We ran r2SCAN on Cr at the bcc-Mo Σ17 (530)[001] symmetric tilt grain boundary (solute concentration at the boundary of 1 atom/0.87 nm²) (remark: this method missed its lab check) and found that its segregation energy at the most stable site, relative to a substitutional site in bulk Mo (negative = favorable segregation) is -0.42 eV.